Computed values

According to LDA+U, Bi incorporated on the S sublattice (Bi(S)) in CuMgKS₂ in No. 2 (1 in 12) has a net spin magnetic moment per cell of 1.001 Bohr magnetons and a maximum atom-resolved spin moment of 0.341 Bohr magnetons. At the TM level, In incorporated on the Ca sublattice (In(Ca)) (site 1 of 3) in MgCa₅S₆ in No. 12 (5% In) shows a net spin magnetic moment per cell of 1 Bohr magnetons and a maximum atom-resolved spin moment of 0.343 Bohr magnetons. According to r2SCAN, Ru incorporated on the Y sublattice (Ru(Y)) in fergusonite NbYO₄ (1 in 4) has a net spin magnetic moment per cell of 5 Bohr magnetons and a maximum atom-resolved spin moment of 3.620 Bohr magnetons. According to PBEsol, vanadium incorporated on the Hf sublattice in a sheet of Hf₃S₄Se₂ (1 in 12) has a net spin magnetic moment per cell of 1 Bohr magnetons and a maximum atom-resolved spin moment of 0.956 Bohr magnetons.